Simulation summary

r²SCAN predicts that Au2La5C2 [Pbam, No. 55] has an electrons per atom (filled shells, C 2p) of 3.0 and a band centre from the Fermi level (filled shells, C 2p) of -3.59 eV.

r2SCAN+U gives Cr2Ba2FrF11 [I4/mmm, No. 139] an electrons per atom (filled shells, Ba 5p) of 6.0, a band centre from the valence band top (filled shells, Ba 5p) of -10.51 eV, an electrons per atom (filled shells, Cr 3d) of 3.9, a band centre from the valence band top (filled shells, Cr 3d) of -1.94 eV, an electrons per atom (filled shells, F 2p) of 5.7 and a band centre from the valence band top (filled shells, F 2p) of -3.40 eV.

r2SCAN+rVV10 gives C32H16CuF12N8Sb2 [P-1, No. 2] an electrons per atom (filled shells, Cu 3d) of 9.3, a band centre from the Fermi level (filled shells, Cu 3d) of -2.76 eV, an electrons per atom (filled shells, Sb 5s) of 0.6, a band centre from the Fermi level (filled shells, Sb 5s) of -9.86 eV, an electrons per atom (filled shells, Sb 5p) of 0.8 and a band centre from the Fermi level (filled shells, Sb 5p) of -6.73 eV.

r²SCAN gives RhMoSi [Pnma, No. 62] an electrons per atom (filled shells, Mo 4d) of 5.3, a band centre from the Fermi level (filled shells, Mo 4d) of -2.71 eV, an electrons per atom (filled shells, Rh 4d) of 8.3, a band centre from the Fermi level (filled shells, Rh 4d) of -3.70 eV, an electrons per atom (filled shells, Si 3p) of 2.8 and a band centre from the Fermi level (filled shells, Si 3p) of -4.46 eV.

r2SCAN+U predicts that U2La3O10 [P1, No. 1] has an electrons per atom (filled shells, La 5d) of 1.1, a band centre from the valence band top (filled shells, La 5d) of -3.51 eV, an electrons per atom (filled shells, La 4f) of 0.2, a band centre from the valence band top (filled shells, La 4f) of -2.36 eV, an electrons per atom (filled shells, U 6d) of 1.5 and a band centre from the valence band top (filled shells, U 6d) of -4.34 eV.

r²SCAN predicts that RhPd5Sn2 [Pbam] has an electrons per atom (filled shells, Rh 4d) of 8.4, a band centre from the Fermi level (filled shells, Rh 4d) of -1.96 eV, an electrons per atom (filled shells, Pd 4d) of 9.3, a band centre from the Fermi level (filled shells, Pd 4d) of -2.77 eV, an electrons per atom (filled shells, Sn 5s) of 1.4 and a band centre from the Fermi level (filled shells, Sn 5s) of -7.55 eV.

r²SCAN gives VMo2Si [P42/mmc] an electrons per atom (filled shells, V 3d) of 4.0, a band centre from the Fermi level (filled shells, V 3d) of -1.86 eV, an electrons per atom (filled shells, Mo 4d) of 5.4, a band centre from the Fermi level (filled shells, Mo 4d) of -3.00 eV, an electrons per atom (filled shells, Si 3p) of 2.9 and a band centre from the Fermi level (filled shells, Si 3p) of -4.15 eV.

r2SCAN+rVV10 predicts that EuPb3I8 [R-3m, No. 166] has an electrons per atom (filled shells, Pb 6s) of 2.0, a band centre from the valence band top (filled shells, Pb 6s) of -9.04 eV, an electrons per atom (filled shells, Pb 6p) of 1.6, an electrons per atom (filled shells, Eu 5d) of 1.3, an electrons per atom (filled shells, Eu 4f) of 7.0 and a band centre from the valence band top (filled shells, Eu 4f) of -0.13 eV.

r²SCAN gives Al4GaW [P6322, No. 182] an electrons per atom (filled shells, Al 3p) of 2.0 and a band centre from the Fermi level (filled shells, Al 3p) of -4.71 eV.

r2SCAN+rVV10 gives K7O2I2Br [I4/mmm] an electrons per atom (filled shells, Br 4p) of 5.7 and a band centre from the valence band top (filled shells, Br 4p) of -4.20 eV.

r2SCAN+rVV10 gives C15H16FeO2 [P21, No. 4] an electrons per atom (filled shells, O 2p) of 4.5 and a band centre from the valence band top (filled shells, O 2p) of -5.07 eV.

r²SCAN gives Rh3ScNa4O8 [R-3m, No. 166] an electrons per atom (filled shells, Sc 3d) of 1.2, a band centre from the valence band top (filled shells, Sc 3d) of -4.34 eV, an electrons per atom (filled shells, Rh 4d) of 7.4, a band centre from the valence band top (filled shells, Rh 4d) of -2.43 eV, an electrons per atom (filled shells, O 2p) of 5.0 and a band centre from the valence band top (filled shells, O 2p) of -4.14 eV.